{"compound": "triclinic SnZn11Te8Se4", "space_group": "P1, No. 1", "method": "r2SCAN+rVV10", "ΔE vs. competing phases [meV per atom]": 67, "crystal binding energy relative to isolated atoms [eV/atom]": 2.74}
{"compound": "ScCuSb", "space_group": "F-43m", "method": "DFT-r2SCAN", "E_f [eV/atom]": -0.57}
{"compound": "tetragonal InAgSiSe4", "space_group": "I-4, No. 82", "system": "(101) surface", "method": "DFT-r2SCAN", "remark": "may be polar", "surface energy σ [J/m^2]": 0.43}
{"compound": "Al6GeTcSi16O42(O2)3", "space_group": "P1", "method": "r2SCAN+rVV10", "shear modulus [GPa]": 39, "modulus of elasticity in tension [GPa]": 95}
{"compound": "trigonal Zr2LuN", "space_group": "P-3m1, No. 164", "method": "DFT-r2SCAN", "maximum atomic magnetic moment μ_max [μ_B]": 0.06, "magnetic polarization J [T]": 0.00, "magnitude of the spin polarization at the Fermi level [%]": 0.00, "E(lowest non-FM order) − E(FM) [meV per magnetic atom]": -32.2}
{"compound": "Ta2Ru3Hg2", "space_group": "I4/mmm", "method": "DFT-r2SCAN", "crystallographic density Dx [g/cm³]": 14.60, "ΔE vs. competing phases [meV per atom]": 84, "crystal binding energy relative to isolated atoms [eV/atom]": 5.29, "electronic DOS g(EF) [per eV per atom]": 0.25}
{"compound": "trigonal Sn3Mo4Hf8ScB20", "space_group": "P-3m1, No. 164", "system": "(0001) surface", "method": "the study of adsorption in HSE06 (starting from r2SCAN's structures)", "adsorption energy E_ads of H at the HSE06 level [eV]": 0.49, "HSE06 adsorption energy of CO [eV]": -0.74, "HSE06 adsorption energy difference E_ads(H) − E_ads(CO) [eV]": 1.23}
{"compound": "Lu4InTe3", "space_group": "P2/c", "method": "DFT-PBEsol", "shear modulus [GPa]": 32, "modulus of elasticity in tension [GPa]": 82}